Simulation summary

We ran HSE06 on Mo2TaSi3C6 (space group P3m1) and found that its calculated band-gap energy is 0.0 eV.

We ran LDA on C23H12F3NO6Se4 (space group P-1) (in the unit cell of C23H12F3NO6S4) and found that its calculated band-gap energy is 0.9 eV.

When Al4GaN5 (space group I4/m) (-3% [100] uniaxial strain) is calculated with DD-r2SCANH, the calculated band-gap energy is 5.4 eV.

When ZrTiTa2Si4Ge4 (space group Pmm2) is calculated with r2SCAN, the calculated band-gap energy is 0.0 eV.

When CuAgNi4 (space group Amm2) is calculated with r2SCAN, the calculated band-gap energy is 0.0 eV.

As measured, unstrained CoGe2 (phase not stated) has a band gap of 0 eV (metallic, no gap). We ran HISS on CoGe2 (space group C2/m) (+2% biaxial strain in the (001) plane) and found that its calculated band-gap energy is 0.0 eV.

We ran optPBE-vdW on Sn2ZrS2Se4 (space group Cm) (4 GPa) (remark: doubtful: the gap is so narrow that the bands may be crossed or inverted) and found that its calculated band-gap energy is 0.0 eV.

Measurements on GaInZnO4 (phase not stated) find a band gap of 3.4 eV. We ran evGW0@r2SCAN on GaInZnO4 (space group Imma) and found that its calculated band-gap energy is 3.6 eV.

When Ir2Ti (space group I41/amd) is calculated with PBEsol, the calculated band-gap energy is 0.0 eV.

When Mo2TiGe2 (space group P4/mbm) is calculated with r2SCAN, the calculated band-gap energy is 0.0 eV.

When Al4Ag (space group R-3m) (-3.6% [1-100] uniaxial strain) is calculated with HSE06, the calculated band-gap energy is 0.0 eV.

When unstrained GeS2 (phase not stated) is measured, the band gap is 3.4 eV. We ran r2SCAN0 on GeS2 (space group P42/nmc) (+1% [001] uniaxial strain) and found that its calculated band-gap energy is 3.3 eV.